DFT results

1. a single Ta adatom at a close-packed step of Ir(100): RPBE (remark: the same calculation in r2SCAN+rVV10 missed its lab check on barriers) hopping barrier on the upper terrace 1.441 eV, hopping barrier along the step's foot 0.973 eV, barrier for descending the step by a hop, from its upper edge 2.035 eV, Ehrlich-Schwoebel barrier by a hop (descent saddle less terrace saddle) 0.815 eV, barrier for descending the step by exchange, from its upper edge 1.175 eV, Ehrlich-Schwoebel barrier by exchange (descent saddle less terrace saddle) -0.045 eV
2. one Al adatom at the triangular-microfaceted B step of the Rh(111) surface: DFT-PBEsol (remark: the same calculation in r2SCAN+rVV10 missed its lab check on barriers) hopping barrier on the upper terrace 0.192 eV, hopping barrier along the step's foot 0.329 eV, barrier for descending the step by a hop, from its upper edge 0.594 eV, Ehrlich-Schwoebel barrier by a hop (descent saddle less terrace saddle) 0.473 eV, barrier for descending the step by exchange, from its upper edge 0.410 eV, Ehrlich-Schwoebel barrier by exchange (descent saddle less terrace saddle) 0.289 eV
3. one Zn adatom at the triangular-microfaceted B step of the Al(111) surface: r2SCAN+rVV10 (remark: this method missed its lab check on barriers) hopping barrier on the upper terrace 0.098 eV, hopping barrier along the step's foot 0.332 eV, barrier for descending the step by a hop, from its upper edge 0.075 eV, Ehrlich-Schwoebel barrier by a hop (descent saddle less terrace saddle) 0.112 eV, barrier for descending the step by exchange, from its upper edge 0.016 eV, Ehrlich-Schwoebel barrier by exchange (descent saddle less terrace saddle) 0.054 eV
4. one Zn adatom at the A step of Hf(0001), the step with a square microfacet: RPBE (remark: the same calculation in r2SCAN+rVV10 missed its lab check on barriers; the slab's magnetism may be an artefact) hopping barrier on the upper terrace 0.132 eV, hopping barrier along the step's foot 0.358 eV, barrier for descending the step by a hop, from its upper edge 0.441 eV, Ehrlich-Schwoebel barrier by a hop (descent saddle less terrace saddle) 0.430 eV, barrier for descending the step by exchange, from its upper edge 0.885 eV, Ehrlich-Schwoebel barrier by exchange (descent saddle less terrace saddle) 0.874 eV